Simulation summary

Q: What does r2SCAN+rVV10 with HSE06 band edges give for F-43m BN (110) deposited on Pnma Bi2S3 (100), lattice match 2?
A: The valence offset (film less substrate) is -1.08 eV and the conduction offset (film less substrate) is 3.08 eV.

Task: estimate the r2SCAN+rVV10 result for Ru (0001) on top of BaSO4 (100).
Answer: spacing 2.18 Å

Task: estimate the r2SCAN+rVV10 result for Immm V3B4 (001) grown on Cmcm CaTi2O4 (001).
Answer: work of separation 3.36 J/m², shortest distance across 1.90 Å and contact potential 1.21 eV

Task: estimate the r2SCAN+rVV10 result for I41/amd Sn (100) grown on Im-3m Cr (110), lattice match 4.
Answer: work of separation 2.67 J/m², shortest distance across 2.72 Å and contact potential -0.673 eV

Task: estimate the r2SCAN+rVV10 with HSE06 band edges result for R-3m AgInO2 (01-12) contacted by P4/mmm Sr2Nb5O9 (001) (remark: this method failed a lab check: a barrier's change between two metals on one substrate).
Answer: electron barrier -0.418 eV and hole barrier 2.04 eV

Task: estimate the r2SCAN+rVV10 with HSE06 band edges result for Cm AlGa3N4 (010) [wurtzite (11-20)] contacted by P63/mmc Zn (0001) (remark: this method failed a lab check: a barrier's change between two metals on one substrate).
Answer: electron barrier 1.41 eV and hole barrier 2.32 eV

Q: What does r2SCAN+rVV10 with HSE06 band edges give for F-43m CdTe (100) contacted by Fm-3m ErAs (100) (remark: this method failed a lab check: a barrier's change between two metals on one substrate; 4f levels left out)?
A: The electron barrier is 0.565 eV and the hole barrier is 0.726 eV.

Task: estimate the r2SCAN+rVV10 result for I4/mcm Mo2B(101) on P42/mbc PdSe(110).
Answer: shortest distance across 2.01 Å